Simulation summary

Calculations on the (0001) facet of rhombohedral ZrFe6Ge4 (space group R-3m, rhombohedral) (19.7 Å film) with PBEsol (remark: not the ground state) yield a surface formation energy of 1.73 J/m^2.
Calculations on the (10-10) facet of rhombohedral Al4NiCo2Rh (space group R-3m, rhombohedral) (3.5 Å film) with PBEsol yield a surface formation energy of 2.48 J/m^2.
With PBEsol+D3, we obtain for the (100) facet of orthorhombic copper indium disulfide (space group Pnma, orthorhombic) (6.4 Å film) (remark: doubtful: it includes the strain energy of another functional's geometry) a surface formation energy of 0.73 J/m^2.
With PET-OMat-S (machine-learned potential), we obtain for the (11-20) facet of trigonal MoCrCN (space group P-3m1, trigonal) (5.5 Å film) a surface formation energy of 2.65 J/m^2.